Calculated properties

Cd1 Sb2 Si1 (space group No. 160) by LDA => density of states within about 0.2 eV of the Fermi level 0.341 states/eV per atom, mean Fermi velocity 4.476 10⁵ m/s
ordered Sn0.75Ge0.25O2 (space group No. 71), -1.5% uniaxial strain along [010] by GGA-PBE => lattice constant a 6.355 Å, lattice constant b 6.610 Å, lattice constant c 6.716 Å, density 6.554 g/cm³, mean distance to the nearest neighbour 1.982 Å, shortest distance from Sn to its first shell of neighbours 2.009 Å
In1 Mn1 O3 (space group No. 194), -0.8% biaxial strain in the (0001) plane by PET-OMat-S (machine-learned potential) (remark: not the ground state) => volume 12.1 Å³ per atom
C4 Mo2 Si1 Ti1 (space group No. 156), P3m1 order with 30% unlike pairs by r²SCAN => energy of formation 0.11 eV per atom
O2 Si1 (space group No. 227) by HSE => calculated band gap 7.11 eV [experimental value: O2 Si1 (amorphous, fused silica): band gap 9.0 eV (298 K)]
VCr2O6 (space group P-421m) by GGA-PBEsol => density 4.891 g/cm³, mean distance to the nearest neighbour 1.871 Å, lattice constant a 4.453 Å, lattice constant c 8.594 Å
alpha-MgH2 by GGA-PBEsol => lattice constant a 4.469 Å, lattice constant c 3.005 Å, density 1.456 g/cm³, mean distance to the nearest neighbour 1.925 Å, shortest distance from Mg to another atom 1.925 Å [experimental value: a = 4.517, c = 3.02 Å (tetragonal), density 1.45 g/cm³ (tetragonal, 298 K)]
Al2 B3 Ga1 N6 (space group No. 8) by vdW-DF-C09 => volume 9.0 Å³ per atom
C2 Mg1 N4 Pb1 (space group No. 12) by PET-OMAD-S (machine-learned potential) => bulk modulus 71 GPa
GeTaCSn (space group P3m1), at 6 GPa by GGA-PBEsol => change in volume -5.673 %
Se2 Sn1, free-standing 2D crystal, on the lattice of WSe2 by GGA-PBEsol => work function 4.48 eV
TiBiSc2O6 (space group R32), at 6 GPa by AM05+U => net moment 0.08 μB per atom